Computed values

1. one additional C atom incorporated in an amorphous Ru50Ta50 matrix, in one cell, at the most stable site, with nearby atoms Ru 2.10, Ta 2.14, Ta 2.15, Ru 2.17, Ta 2.17, Ta 2.21 Å away: r²SCAN (remark: a learned potential made the glass) ν_min of the three C modes (host fixed) 530 cm⁻¹, rigid-host ν_vib(C) for the middle of the three modes 615 cm⁻¹, vibrational frequency ν_max of C (highest of 3 modes, fixed host) 689 cm⁻¹
2. one additional C atom incorporated in an amorphous Ta2N matrix, in one cell, at the most stable site, with nearby atoms Ta 2.11, Ta 2.17, Ta 2.21, Ta 2.28, Ta 2.33, Ta 2.51 Å away: r²SCAN (remark: a learned potential made the glass) ν_min of the three C modes (host fixed) 414 cm⁻¹, rigid-host ν_vib(C) for the middle of the three modes 569 cm⁻¹, vibrational frequency ν_max of C (highest of 3 modes, fixed host) 668 cm⁻¹
3. carbon interstitial in the subsurface region of Mo(110), C coverage of 1.8 atoms/nm², most favorable site at most 2.15 Å beneath the surface: rev-vdW-DF2 C local vibrational mode (LVM) frequency, lowest of three, host frozen 494 cm⁻¹, middle of three vibrational eigenfrequencies with only the C atom free to move 518 cm⁻¹, vibrational wavenumber of C in the frozen host (highest of its three modes) 781 cm⁻¹
4. atomic C on the stepped Ir(211) surface, 1.4 carbon atoms per square nanometre, energetically most favourable site: rev-vdW-DF2 C local vibrational mode (LVM) frequency, lowest of three, host frozen 506 cm⁻¹, middle of three vibrational eigenfrequencies with only the C atom free to move 571 cm⁻¹, vibrational wavenumber of C in the frozen host (highest of its three modes) 589 cm⁻¹
5. interstitial carbon just below the silicon-terminated (10-12) surface of NbSi2, C coverage of 1.0 atoms/nm², most favorable site at most 2.15 Å beneath the surface: rev-vdW-DF2 (remark: a host atom moved far off its site) C local vibrational mode (LVM) frequency, lowest of three, host frozen 367 cm⁻¹, middle of three vibrational eigenfrequencies with only the C atom free to move 563 cm⁻¹, vibrational wavenumber of C in the frozen host (highest of its three modes) 625 cm⁻¹
6. subsurface interstitial C under the Si-terminated NiSi2(111) surface, 2.0 C atoms/nm², most stable site 2.58 to 5.16 Å deep: rev-vdW-DF2 (remark: a whole plane shifted sideways, so it may depend on the slab's size) C local vibrational mode (LVM) frequency, lowest of three, host frozen 421 cm⁻¹, middle of three vibrational eigenfrequencies with only the C atom free to move 689 cm⁻¹, vibrational wavenumber of C in the frozen host (highest of its three modes) 775 cm⁻¹